Calculated properties

ωB97M-V//r²SCAN+rVV10 run on Si(100)-(2×1), with one Cl on each dimer atom, reaction Cl* + B2H6 → H* + B2H5Cl, 1.18 nm² cell (remark: not checked against measurements) finished: final-state energy with products adsorbed, relative to reactants at infinite separation = 0.03 eV, ΔE, separated reactants → separated products = 0.31 eV, byproduct desorption energy, E_des = 0.29 eV
RPBE//rev-vdW-DF2 run on reaction Al(acac)(CH3)2* → Al(acac)(CH3)* + CH3* on Al/Sc-terminated Al3Sc(111), acac: acetylacetonate (remark: this method puts whole depositions too far uphill) finished: reaction energy with each species adsorbed separately = -0.18 eV
rev-vdW-DF2 run on the reaction Mo(CH3C(O)CC(CH3)O)(acac)* → Mo(acac)* + CH3C(O)CC(CH3)O* on Mo(110), acac: acetylacetonate (remark: this method puts whole depositions too far uphill) finished: reaction energy with each species adsorbed separately = 0.39 eV
r²SCAN+rVV10//rev-vdW-DF2 run on MoO₂(NH₃)Br₂*-to-MoO₂(HBr)(NH₂)Br* conversion on Mo/N-terminated beta-Mo₂N(001) (remark: this method puts whole depositions too far uphill) finished: reaction energy with each species adsorbed separately = 1.49 eV
optB88-vdW//rev-vdW-DF2 run on C₂H₄* → 2 CH₂* on Si-terminated Mo₅Si₃(110) (remark: not checked against measurements) finished: reaction energy with each species adsorbed separately = 0.33 eV
RPBE//rev-vdW-DF2 run on the reaction SiCl2CH2CHCH2* → CH2CHCH2* + SiCl2* on Si-terminated IrSi(011) (axes b < a < c) (remark: not checked against measurements) finished: reaction energy with each species adsorbed separately = -0.30 eV
ωB97M-V//r²SCAN+rVV10 run on β-Si₃N₄(0001) surface with OH and NH densities of 6.0 and 6.0 nm⁻², respectively, reaction N-H* + HfCl4 → N-HfCl3* + HCl, 1.50 nm² cell (remark: not checked against measurements; other bonds change too; the slab has a lower form) finished: final-state energy with products adsorbed, relative to reactants at infinite separation = 0.00 eV, ΔE, separated reactants → separated products = 0.32 eV, byproduct desorption energy, E_des = 0.32 eV
r²SCAN+rVV10//rev-vdW-DF2 run on the reaction Ru(cyclo[C(CH(CH2)(CH3))CHCHC(CH3)CHCH])* → Ru* + cyclo[C(CH(CH2)(CH3))CHCHC(CH3)CHCH]* on Ru(10-15) (remark: this method puts whole depositions too far uphill) finished: reaction energy with each species adsorbed separately = 0.20 eV